GGA-PBE run on CdCoO₂ [R3̄m], +3.6% biaxial strain in the (0001) plane (remark: doubtful: the average over energy may be far from the value at the Fermi level itself, and can even change the other way) finished: electronic DOS in a window of about ±0.2 eV centered on the Fermi energy = 1.141 states/eV per atom
MACE-MPA-0 (machine-learned potential) run on AsCd₂I [R3̄m] finished: bulk modulus B0 = 38 GPa
GGA-PBE run on Se₄SiSn [F4̄3m] finished: volume per atom = 63.8 Å3/atom
PBE+D3(BJ) run on Bi₂HgO₆Ti [P4mm], at 4 GPa finished: a-axis lattice constant = 5.272 angstrom, unit-cell edge length c = 5.213 angstrom, ρ = 8.738 g/cm³, mean NN distance = 1.997 angstrom, shortest O–neighbor distance in the first coordination shell = 1.788 angstrom, d_max from O to its first coordination shell = 2.049 angstrom
PBE+D3(BJ) run on BiSbTe₂ [P3m1], -1.2% biaxial strain in the (0001) plane finished: energy difference ΔE with respect to the unstrained lattice = 2.009 meV/atom, average in-plane stress (σxx + σyy)/2 (tensile > 0) = -0.835 GPa
r²SCAN run on Bi₄CaMgMn₂ [Pmm2] finished: net spin moment = 0.00 μB per atom
SevenNet-l3i5 (machine-learned potential) run on N₅VW₄ [I4/m] finished: formation energy per atom = -0.21 eV atom⁻¹
GFN1-xTB (tight binding) run on Al₂GaP₃ [I4̄m2] finished: volume per atom = 21.7 Å3/atom
GGA-PBEsol run on GePd₂Pt₂Si₃ [Pm], +2% biaxial strain in the (001) plane, other dimensions held finished: mean NN distance = 2.454 angstrom, shortest Pt–neighbor distance in the first coordination shell = 2.432 angstrom, d_max from Pt to its first coordination shell = 3.043 angstrom
r²SCAN run on CdHgSTe [P3m1], +0.8% biaxial strain in the (0001) plane (remark: without LO-TO splitting) finished: top zone-centre optical mode = 253 cm-1
PBE+D3(BJ) run on platinum diarsenide (PtAs₂) [I4/mmm] finished: electronic DOS in a window of about ±0.2 eV centered on the Fermi energy = 0.452 states/eV per atom, ⟨vF⟩ = 6.903 10⁵ m/s
Stillinger-Weber (force field) run on CdZn3SSe3 [R3m] finished: Voigt–Reuss–Hill shear modulus = 34.58 GPa, VRH Young's modulus = 89.72 GPa, c11 = 127.9 GPa, c12 = 55.55 GPa, c13 = 44.64 GPa, c33 = 120.1 GPa
PBE+D3(BJ) run on MoReSe₈W₂ [P3m1], at 2 GPa finished: net spin moment = 0.00 μB per atom
GGA-PBEsol run on InAlPAs [R3m], +2% biaxial strain in the (10-10) plane, other dimensions held finished: mean NN distance = 2.502 angstrom, shortest As–neighbor distance in the first coordination shell = 2.485 angstrom, d_max from As to its first coordination shell = 2.598 angstrom
GGA-PBEsol run on BST50 (BaSrTi₂O₆) [Amm2], at 4 GPa finished: volume per atom = 11.9 Å3/atom
GGA-PBE run on CaCoOS [Cmcm] finished: net spin moment = 0.70 μB per atom
r²SCAN run on C15 Ni₂Zr finished: electronic DOS in a window of about ±0.2 eV centered on the Fermi energy = 0.923 states/eV per atom
DFT-LDA run on AsGeNi [F4̄3m] finished: a-axis lattice constant = 5.689 angstrom, ρ = 7.442 g/cm³, mean NN distance = 2.463 angstrom
PBE0@PBE run on MoS₃SeW, free-standing 2D crystal, +1.6% uniaxial strain in its plane, at right angles to a shortest lattice vector, other dimensions held (remark: doubtful) finished: IP = 6.43 eV
r²SCAN run on silica (SiO₂) [Imma], -0.8% biaxial strain in the (100) plane finished: softest optical mode frequency at q = 0 (negative if unstable) = -80.53 cm-1
GGA-PBE run on Fe₃MnNiPt [P3m1] finished: electronic DOS in a window of about ±0.2 eV centered on the Fermi energy = 1.087 states/eV per atom, spin polarisation of the electronic states near the Fermi level = 8.70 %, largest single-site spin moment (m_max) = 2.426 μ_B
GGA-PBEsol run on NbOS, free-standing 2D crystal, -2.4% biaxial strain in its plane finished: electronic DOS in a window of about ±0.2 eV centered on the Fermi energy = 1.139 states/eV per atom, energy difference ΔE with respect to the unstrained lattice = 21.96 meV/atom, average in-plane stress (tensile positive) = -5.434 N/m
GGA-PBE run on Ti2SSe3, sheet finished: electronic DOS in a window of about ±0.2 eV centered on the Fermi energy = 0.220 states/eV per atom
GGA-PBE run on Li4AgCuAs2 [R3m], on the lattice of Li4AgCuSb2 finished: mean NN distance = 2.735 angstrom, mean distance between the arsenic site and the 14 closest atoms = 3.004 angstrom